{"compound": "LaPdGa", "space_group": "P-62m", "system": "(10-10) surface, 6.2 Å film", "method": "r²SCAN", "remark": "doubtful", "density of states N(E) averaged over approximately EF ± 0.2 eV [states/eV per atom]": 0.716}
{"compound": "tetragonal Mg2Au2Ag", "space_group": "P4/mbm", "method": "GGA-PBEsol", "density of states N(E) averaged over approximately EF ± 0.2 eV [states/eV per atom]": 0.321}
{"compound": "tetragonal MgYSn2", "space_group": "I4/mmm", "method": "r²SCAN", "density of states N(E) averaged over approximately EF ± 0.2 eV [states/eV per atom]": 0.422, "mean magnitude of the group velocity on the Fermi surface [10⁵ m/s]": 6.852}
{"compound": "cubic LaScGa2 (110) surface", "space_group": "Fm-3m", "system": "10.0 Å thin film", "method": "HSE06", "density of states N(E) averaged over approximately EF ± 0.2 eV [states/eV per atom]": 0.547}